Computed values

## C (Fd-3m), interstitial Cu, charge -2, 1 unpaired electron
HSE06 (partly with r2SCAN force constants) + T-matrix results
remark: not checked against measurements; leaves out scattering by the defect's spin or reorientation; from a small supercell, whose images affect the defect strongly
lowest resonant phonon-scattering frequency, sharp or broad, from the scattering phase shifts: 3.8 THz

## 4H-SiC (P63mc), Cu on C's site, 4H polytype, quasi-cubic (k) C site, neutral, 3 unpaired electrons
HSE06 (partly with r2SCAN force constants) + T-matrix results
remark: not checked against measurements; leaves out scattering by the defect's spin or reorientation; from a small supercell, whose images affect the defect strongly
lowest resonant phonon-scattering frequency, sharp or broad, from the scattering phase shifts: 3.9 THz